DFT results

Formula, Symmetry, System, Theory, Remark, Result
Hf2ZrPt, "P4/mmm, no. 123", -, rSCAN, -, D(E) averaged from about 0.2 eV below to about 0.2 eV above E_F 0.806 states/eV per atom; average Fermi velocity 3.602 10⁵ m/s
Sn2GeSi, Pmm2, -, r²SCAN, -, D(E) averaged from about 0.2 eV below to about 0.2 eV above E_F 0.035 states/eV per atom
V4WRu, "Cmmm, no. 65", (001) plane strained biaxially by -3%, r²SCAN+D3(BJ), -, D(E) averaged from about 0.2 eV below to about 0.2 eV above E_F 0.470 states/eV per atom; strain energy per atom 34.29 meV/atom; half-trace of the in-plane stress tensor (compression negative) -14.40 GPa
CaRhSi5, "P4/mmm, no. 123", -, DFT-LDA, -, D(E) averaged from about 0.2 eV below to about 0.2 eV above E_F 0.332 states/eV per atom
Mg2Y3Sc, "P4/mmm, no. 123", +3% strain applied along the [100] axis, GGA-PBEsol, -, D(E) averaged from about 0.2 eV below to about 0.2 eV above E_F 1.498 states/eV per atom; strain energy per atom 2.124 meV/atom; uniaxial stress σ (positive in tension) 0.802 GPa
ScZrBi, P4/nmm, -, r²SCAN, -, D(E) averaged from about 0.2 eV below to about 0.2 eV above E_F 0.861 states/eV per atom; Voigt–Reuss–Hill shear modulus 32.79 GPa; isotropic Young's modulus in the Voigt–Reuss–Hill (VRH) scheme 86.65 GPa; C11 100.1 GPa; C12 66.37 GPa; C13 62.31 GPa
ordered ScSi0.5Ge0.5, "Amm2, no. 38", "+2.25% shear, axes [010] and [001]", PBEsol+SOC, -, D(E) averaged from about 0.2 eV below to about 0.2 eV above E_F 0.520 states/eV per atom; average Fermi velocity 4.315 10⁵ m/s
VPd2, "Cmcm, no. 63", -, HSE, -, D(E) averaged from about 0.2 eV below to about 0.2 eV above E_F 0.450 states/eV per atom; spin polarization near the Fermi level 14.60 %; highest spin magnetic moment among all atomic sites 2.134 Bohr magnetons
Sc4HfCu, "P4/mmm, no. 123", same cell size and shape as Sc4HfAg, r²SCAN, -, D(E) averaged from about 0.2 eV below to about 0.2 eV above E_F 1.098 states/eV per atom; unscreened plasma energy averaged over polarisation directions 2.528 eV; ab-plane unscreened plasma frequency 2.904 eV; intraband plasma energy for polarisation parallel to the c axis 1.523 eV; (ρλ)_avg over directions 18.12 10⁻¹⁶ Ω m²; basal-plane resistivity scaling figure of merit (ρ_0λ) 15.12 10⁻¹⁶ Ω m²
Ti4Si3Pd, P4/mmm, -, HSE, -, D(E) averaged from about 0.2 eV below to about 0.2 eV above E_F 0.440 states/eV per atom
SrSi, Pnma, -, HSE, -, D(E) averaged from about 0.2 eV below to about 0.2 eV above E_F 0.226 states/eV per atom
ZnPd2Cu, "Fm-3m, no. 225", "biaxially strained by +1.6% in the (110) plane, cell otherwise fixed", r²SCAN, -, D(E) averaged from about 0.2 eV below to about 0.2 eV above E_F 0.168 states/eV per atom; average Fermi velocity 9.907 10⁵ m/s; strain energy per atom 7.940 meV/atom; half-trace of the in-plane stress tensor (compression negative) 5.593 GPa
TiMoCSi, "Pmm2, no. 25", -, vdW-DF2, -, D(E) averaged from about 0.2 eV below to about 0.2 eV above E_F 0.597 states/eV per atom
Cu3RhAl4, "Cmmm, no. 65", -, HSE, -, D(E) averaged from about 0.2 eV below to about 0.2 eV above E_F 0.162 states/eV per atom
AgIn, I41/amd, -, r²SCAN-L, -, D(E) averaged from about 0.2 eV below to about 0.2 eV above E_F 0.345 states/eV per atom; average Fermi velocity 11.16 10⁵ m/s
MgAg2Al2, "C2/m, no. 12", (001) plane strained biaxially by +2.4%, DFT-LDA, -, D(E) averaged from about 0.2 eV below to about 0.2 eV above E_F 0.239 states/eV per atom; half-trace of the in-plane stress tensor (compression negative) 2.637 GPa
CdAu2Al, "P4/mmm, no. 123", -, GGA-PBEsol, -, D(E) averaged from about 0.2 eV below to about 0.2 eV above E_F 0.257 states/eV per atom; average Fermi velocity 11.75 10⁵ m/s; Voigt–Reuss–Hill shear modulus 20.07 GPa; isotropic Young's modulus in the Voigt–Reuss–Hill (VRH) scheme 57.09 GPa; C11 134.1 GPa; C12 103.5 GPa
In7Sb2, "P-31m, no. 162", -, GGA-PBEsol, doubtful, D(E) averaged from about 0.2 eV below to about 0.2 eV above E_F 0.458 states/eV per atom
Hf2CSb, P63/mmc, -, AM05, -, D(E) averaged from about 0.2 eV below to about 0.2 eV above E_F 0.433 states/eV per atom
TaCo, Pm-3m, -, mTASK, not the ground state, D(E) averaged from about 0.2 eV below to about 0.2 eV above E_F 0.248 states/eV per atom; average Fermi velocity 4.955 10⁵ m/s; spin polarization near the Fermi level 30.44 %; highest spin magnetic moment among all atomic sites 1.807 Bohr magnetons
Ti2WB2, "P4/mbm, no. 127", -, HISS+SOC, -, D(E) averaged from about 0.2 eV below to about 0.2 eV above E_F 0.332 states/eV per atom
Sr2Cd2SiGe, P4mm, -, rSCAN, -, D(E) averaged from about 0.2 eV below to about 0.2 eV above E_F 0.191 states/eV per atom
Mg2Sc2Au2AgZn, "P-4m2, no. 115", -, rVV10, -, D(E) averaged from about 0.2 eV below to about 0.2 eV above E_F 0.614 states/eV per atom
PbSiGe2, Pmm2, -, LAK, -, D(E) averaged from about 0.2 eV below to about 0.2 eV above E_F 0.048 states/eV per atom
CsCl-type LaCd, "Pm-3m, no. 221", -, GGA-PBEsol, -, D(E) averaged from about 0.2 eV below to about 0.2 eV above E_F 1.289 states/eV per atom; average Fermi velocity 3.242 10⁵ m/s; unscreened plasma energy averaged over polarisation directions 4.269 eV; (ρλ)_avg over directions 12.05 10⁻¹⁶ Ω m²
YZr3, "P6_3/mmc, no. 194", -, HSE, -, D(E) averaged from about 0.2 eV below to about 0.2 eV above E_F 0.649 states/eV per atom
GaAl2BSb4, P3m1, -, revTPSS, -, D(E) averaged from about 0.2 eV below to about 0.2 eV above E_F 0.043 states/eV per atom
Cu2AgZn, "P4/mmm, no. 123", -, r²SCAN+D3(BJ)-ATM, -, D(E) averaged from about 0.2 eV below to about 0.2 eV above E_F 0.268 states/eV per atom; average Fermi velocity 10.95 10⁵ m/s
Mg2HfZrAu4, P4/mmm, -, r²SCAN, -, D(E) averaged from about 0.2 eV below to about 0.2 eV above E_F 0.469 states/eV per atom
Zr2Ru3PtSi3, Amm2, -, AM05, -, D(E) averaged from about 0.2 eV below to about 0.2 eV above E_F 0.609 states/eV per atom
cubic BaPbO3, Pm-3m, -, WC, -, D(E) averaged from about 0.2 eV below to about 0.2 eV above E_F 0.423 states/eV per atom
W2GaC, "R3m, no. 160", -, OFR2, -, D(E) averaged from about 0.2 eV below to about 0.2 eV above E_F 0.548 states/eV per atom; average Fermi velocity 3.973 10⁵ m/s